First-principles data

Within SevenNet-0 (machine-learned potential), PdCoNi5AgIn4 (space group Pmm2) is found to have an energy of formation of 0.0 eV per atom.
Al2InGa3As6 (space group P31m) was studied in PET-OMAD-S+D3(BJ) (machine-learned potential), where its energy of formation equals -0.3 eV per atom.